Simulation summary

Q: What does HSE06 on r²SCAN geometries give for an O atom (bonded to 2 In and 1 Ga; 2.81 Å from the defect) at an O vacancy (charge +2; the missing O was bonded to 3 In and 1 Ga; nearest metals Ga at 2.1 Å, In at 2.3 Å, In at 2.6 Å, In at 2.6 Å and Ga at 3.3 Å) in InGaZnO4 (amorphous, low density, 5.53 g/cm³) (remark: such values missed their lab check; a learned potential made the glass; includes a lasting rearrangement of the glass)?
A: The ¹⁷O quadrupolar coupling constant C_Q is 6.60 MHz.